{"formula": "amorphous SiO2 with 4.1 F per nm²", "case": "ligand transfer F* + SiCl4 → Cl* + SiFCl3, which hands Cl to a top Si atom (originally bonded to 3 O and 1 F), 1.45 nm² cell", "xc": "ωB97M-V//r2SCAN+rVV10", "remark": "r2SCAN+rVV10 missed its lab check on barriers; one patch of a glass that a learned potential made", "forward activation barrier starting from the adsorbed reactant [eV]": 2.18, "saddle-point energy relative to the separated reactants [eV]": 1.61, "backward barrier from the adsorbed product state [eV]": 1.83, "overall barrier including desorption (largest rise from any state to a later one) [eV]": 2.18}